DFT results

compound  case  theory  remark  +1/0 CTL referenced to the VBM of amorphous InGaZn₄O₇ [eV]
Sn_Zn near the a-Al₂O₃/a-InGaZn₄O₇ interface  depth in a-InGaZn₄O₇ = 0.3 Å, relative to interface 1  HISS  one site in one model; a metastable level in HSE06; the glass itself may hold the carrier; the same calculation in HSE06 missed its lab check  2.83
an O vacancy near the interface of amorphous HfO2 on amorphous InGaZn4O7  2.7 Å into the amorphous InGaZn4O7 from interface 1  HSE06  one site in one model; a metastable level; the glass itself may hold the carrier; this method missed its lab check  2.18